Calculated properties

HfZrO4 [Pc], C on O's site next to Si on Hf's site, polar orthorhombic phase, Hf and Zr in alternate (001) planes, charge +2, on the O site with 2 Hf at 2.12 to 2.24 Å and 2 Zr at 2.15 to 2.26 Å, atom: O with 1 Si at 1.69 Å, 1 Zr at 2.19 Å and 1 Hf at 2.25 Å, 1.7 Å from the defect
functional: PBEsol ΔSCF on r2SCAN geometries
remark: such values missed their lab check
O 1s core-level shift relative to the same site in the perfect crystal: 0.83 eV
O 1s core-level binding energy shift relative to the average over O sites in the perfect crystal: 0.60 eV